First-principles data

Au<sub>3</sub>Ag<sub>2</sub>Cu<sub>2</sub>Al<sub>2</sub> (space group P3m1), at 6 GPa | GGA-PBEsol | density of states N(E) averaged over approximately E<sub>F</sub> ± 0.2 eV 0.274 states/eV per atom
TaNb<sub>2</sub>N<sub>3</sub> (space group Immm) | r²SCAN | density of states N(E) averaged over approximately E<sub>F</sub> ± 0.2 eV 0.443 states/eV per atom
Pb<sub>2</sub>CGe (space group P-4m2) | GGA-PBEsol | density of states N(E) averaged over approximately E<sub>F</sub> ± 0.2 eV 0.230 states/eV per atom
Cr<sub>2</sub>SbTe (space group P-6m2) | r²SCAN | density of states N(E) averaged over approximately E<sub>F</sub> ± 0.2 eV 0.292 states/eV per atom | average band velocity magnitude at E<sub>F</sub> 4.549 10⁵ m/s | spin polarization around the Fermi energy 93.21 % | maximum atom-resolved spin moment 3.668 μ_B
Sn<sub>2</sub>GeC (space group Pmm2) | SCAN (remark: doubtful) | density of states N(E) averaged over approximately E<sub>F</sub> ± 0.2 eV 0.295 states/eV per atom | average band velocity magnitude at E<sub>F</sub> 7.634 10⁵ m/s
TiMoH (space group Cm), -2.4% biaxial strain in the (100) plane | GGA-PBE | density of states N(E) averaged over approximately E<sub>F</sub> ± 0.2 eV 0.732 states/eV per atom | average band velocity magnitude at E<sub>F</sub> 3.462 10⁵ m/s | E<sub>strained</sub> − E<sub>unstrained</sub> 13.13 meV per atom | ⟨σ<sub>∥</sub>⟩ (tension positive) -7.409 GPa
MoIr (space group R-3m) | r²SCAN | density of states N(E) averaged over approximately E<sub>F</sub> ± 0.2 eV 0.769 states/eV per atom | average band velocity magnitude at E<sub>F</sub> 6.563 10⁵ m/s
tetragonal Nb<sub>4</sub>N<sub>3</sub>, +3% biaxial strain in the (001) plane | AM05 | density of states N(E) averaged over approximately E<sub>F</sub> ± 0.2 eV 0.430 states/eV per atom
MoVS<sub>4</sub>, freestanding sheet | revPBE | density of states N(E) averaged over approximately E<sub>F</sub> ± 0.2 eV 0.523 states/eV per atom
LaPd (space group Cmcm), on the lattice of LaAu | GGA-PBE | density of states N(E) averaged over approximately E<sub>F</sub> ± 0.2 eV 0.825 states/eV per atom | average band velocity magnitude at E<sub>F</sub> 4.498 10⁵ m/s
RuNiGe<sub>2</sub> (space group P4/mmm) | GGA-PBE | density of states N(E) averaged over approximately E<sub>F</sub> ± 0.2 eV 0.559 states/eV per atom
ZrCo<sub>2</sub> (space group Fd-3m), on the lattice of ZrW2 | GGA-PBEsol | density of states N(E) averaged over approximately E<sub>F</sub> ± 0.2 eV 1.765 states/eV per atom | spin polarization around the Fermi energy -52.98 % | maximum atom-resolved spin moment 1.400 μ_B